DFT results

MACE-MPA-0+D3(BJ) (machine-learned potential) gives a sheet of MoSSe (P-3m1) (1 layer) an enthalpy of formation of -0.74 eV/atom.

LAK predicts that Sn3Ge5Si4C4 (Cm) has a mean density of states in a window of roughly ±0.4 eV centred on E_F of 0.260 states/eV per atom.

WC gives rhombohedral In3 O6 Sc1 (#146) an enthalpy of formation of -2.12 eV/atom.

revPBE predicts that Ge_P (site 1 of 2) in trigonal As1 In3 P2 (#156) (doped with 25% germanium) has a theoretical E_gap (HOMO-LUMO) of 0.000 eV.

LDA gives a neutral C vacancy (site 1 of 3) in GeSi3C3Sn (P3m1) (32-atom cell) a mean density of states in a window of roughly ±0.4 eV centred on E_F of 0.126 states/eV per atom.

PET-OMat-S (machine-learned potential) predicts that monoclinic Cs3 La1 Lu2 S6 (#12) has a S-wave velocity of the polycrystalline material of 2.149 km s⁻¹ and a Debye temperature from elastic wave velocities of 229.4 K.

PBEsol gives Vac_Sr^{×} (14-fold site) in cubic Al4 In3 Sr11 (#225) (calculated in a cell of 36 atoms) a mean density of states in a window of roughly ±0.4 eV centred on E_F of 0.732 states/eV per atom.

optB88-vdW gives AlInSbBi (Pmm2) an average volume per atom of 30.1 Å³/atom.